Simulation summary

the (11-20) KSbZn surface in P-6m2 (11.2 Å film) was studied in DFT (LDA), where its electron affinity (EA) equals 3.3 eV.
The (100) surface of Gd2S3-type Sc2O3 in Pnma (5.6 Å film) was studied in DFT-r2SCAN, where its electron affinity (EA) equals 3.1 eV.
Within DFT-PBEsol, Hf substituting for V in a sheet of V2CdBr6 (1 in 10) is found to have an electron affinity (EA) of 3.7 eV.
Within DFT-r2SCAN, the (11-20) BeS2Zn surface in Cm (5.4 Å film) is found to have an electron affinity (EA) of 3.7 eV.
Within DFT-r2SCAN, the (11-20) surface of La2FeSnO6 in R-3 (5.8 Å film) (remark: not the ground state) is found to have an electron affinity (EA) of 3.9 eV.
the (100) Br2Li4O surface in I4/mmm (7.8 Å film) was studied in DFT-r2SCAN, where its electron affinity (EA) equals 1.4 eV.
the (001) CoO4V surface in C2/m (5.9 Å film) was studied in DFT-HSE06 (remark: doubtful), where its electron affinity (EA) equals 6.1 eV.
The (100) surface of Cd3Hg2SeTe4 in Imm2 (4.6 Å film) was studied in PBEsol+D3(BJ), where its electron affinity (EA) equals 3.5 eV.
the (010) MgPb3S3Se surface in Cm (10.2 Å film) was studied in DFT-PBEsol, where its electron affinity (EA) equals 4.0 eV.
the (010) ordered InP0.2As0.2Sb0.6 surface in Imm2 (8.9 Å film) was studied in optPBE-vdW, where its electron affinity (EA) equals 4.3 eV.
Within DFT-HSE06, the (100) β-NOTa surface in P21/c (14.7 Å film) is found to have an electron affinity (EA) of 4.9 eV.
the (110) NV surface in I41md (7.5 Å film) was studied in WC, where its electron affinity (EA) equals 3.1 eV.
the (010) F8MgSrZn2 surface in Cmmm (3.5 Å film) was studied in DFT-r2SCAN, where its electron affinity (EA) equals 2.6 eV.
the (100) AlAsIn2N2 surface in Imm2 (3.7 Å film) was studied in rev-vdW-DF2, where its electron affinity (EA) equals 3.7 eV.
The (001) surface of SiSn in P4322 (4.5 Å film, hydrogen-capped) was studied in DFT-HSE06, where its electron affinity (EA) equals 2.9 eV.
Within DFT-r2SCAN, the (110) Cd2MgTe3 surface in Cmc21 (9.0 Å film) is found to have an electron affinity (EA) of 3.4 eV.